Simulation summary

monoclinic Mg$_2$Ni$_2$Ga [#15] | DFT (r2SCAN) | volume 15.1 Å³ per atom
Sc3Se [I-4] | DFT (r2SCAN) | mean Bader charge (Sc) 0.64 e | mean Bader charge (Se) -1.87 e
ZrAl2Si [I-4m2] | DFT (r2SCAN) | bulk modulus 117 GPa
monoclinic La$_4$NiIr$_2$ [#12] | DFT (r2SCAN) | permittivity at 633 nm (ε1) -0.30 | permittivity at 633 nm (ε2) 16
rhombohedral LaSc$_2$MgPd$_4$ [#166] | DFT (r2SCAN) | field gradient Vzz (La) -1.74 ×10²¹ V/m² | field gradient's asymmetry (La) 0.00 | quadrupole coupling size (La) 8.66 MHz | highest NQR line (La) 1.86 MHz | field gradient Vzz (Sc) 3.41 ×10²¹ V/m² | field gradient's asymmetry (Sc) 0.00
C19H12ClF3O3 [P-1] | r2SCAN+rVV10 | mean Bader basin volume (C) 9.9 Å³ | mean Bader basin volume (H) 5.6 Å³ | mean Bader basin volume (O) 15.4 Å³ | mean Bader basin volume (Cl) 31.5 Å³ | mean Bader basin volume (F) 15.1 Å³
monoclinic Sr$_4$Ag$_5$Zn$_2$ [#10] | DFT (r2SCAN) | interband ε2 (0.5 eV) 77 | interband ε2 (0.75 eV) 41 | interband ε2 (1 eV) 27 | interband ε2 (1.25 eV) 22 | interband ε2 (1.5 eV) 16 | interband ε2 (2 eV) 11
cubic SrCu$_3$Hf$_4$O$_{12}$ [#204] | r2SCAN+U | field gradient Vzz (Sr) 0.00 ×10²¹ V/m² | field gradient Vzz (Cu) -11.2 ×10²¹ V/m² | field gradient's asymmetry (Cu) 0.18 | quadrupole coupling size (Cu) 59.3 MHz | highest NQR line (Cu) 29.8 MHz | field gradient Vzz (Hf) -0.76 ×10²¹ V/m²
orthorhombic NH$_4$BF$_4$ [#62] | r2SCAN+rVV10 | elastic constant (C11) 32.9 GPa | elastic constant (C12) 27.0 GPa | elastic constant (C13) 14.0 GPa | elastic constant (C22) 36.8 GPa | elastic constant (C23) 15.0 GPa | elastic constant (C33) 45.9 GPa
monoclinic Ni$_2$VGe [#11] | DFT (r2SCAN) | elastic constant (C46) 8.4 GPa
orthorhombic Ba$_4$Nb$_4$O$_{11}$ [#65] | DFT (r2SCAN) | bulk modulus 161 GPa
tetragonal Zr$_3$TaPd$_{12}$ [#123] | DFT (r2SCAN) | states at the Fermi level per eV per atom of its element (Zr 4d) 0.73 | states at the Fermi level per eV per atom of its element (Ta 5d) 2.77 | states at the Fermi level per eV per atom of its element (Pd 4d) 0.15
BiAl2SbO8 [Cmmm] | DFT (r2SCAN) | gap slope with pressure 41.1 meV/GPa | computed gap slope with log volume -8.54 eV | computed least direct gap slope with log volume -8.54 eV | hydrostatic bulk modulus 208 GPa
tetragonal Cu$_5$ZnGa$_2$ [#139] | DFT (r2SCAN) | computed band gap 0.00 eV
orthorhombic Cs$_2$NaLuBi$_2$ [#72] | r2SCAN + spin-orbit coupling | valence spin splitting 0.00 meV | valence spin splitting coefficient α 0.00 eV Å | conduction spin splitting 0.00 meV | conduction spin splitting coefficient α 0.00 eV Å
tetragonal Li$_3$SrCuN$_2$ [#109] | DFT (r2SCAN) | distance to the next valence band 0.07 eV
trigonal CsYPuI$_6$ [#149] | r2SCAN+rVV10 shifted to the HSE06 gap | refractive index at 589 nm (across c) 2.50 | refractive index at 589 nm (along c) 1.96
PaCo2SiC [Cmcm] | DFT (r2SCAN) | states at the Fermi level 0.61 per eV per atom
trigonal RbLiTeI$_6$ [#149] | r2SCAN+rVV10 shifted to the HSE06 gap | refractive index at 589 nm (across c) 2.93 | refractive index at 589 nm (along c) 2.71
orthorhombic Ba$_4$AlIr$_2$O$_{10}$ [#36] | DFT (r2SCAN) | nearest neighbours (Al–O) 1.77 Å | nearest neighbours (Ir–O) 1.95 Å | nearest neighbours (Ba–O) 2.58 Å
orthorhombic Cs$_2$RbScBi$_2$ [#72] | hybrid DFT (HSE06) | computed least direct gap 1.07 eV | computed band gap with spin-orbit coupling 0.88 eV | computed least direct gap with spin-orbit coupling 0.88 eV
triclinic Ca$_3$V$_{10}$O$_{25}$ [#1] | r2SCAN+U | magnetic moment 0.16 μB per atom
tetragonal Cu$_5$Zn$_4$In [#123] | DFT (r2SCAN) | bulk modulus 125 GPa
tetragonal FePd$_2$Pt [#123] | DFT (r2SCAN) | reflectance (450 nm) 64 % | reflectance (550 nm) 68 % | reflectance (633 nm) 70 % | reflectance (650 nm) 70 %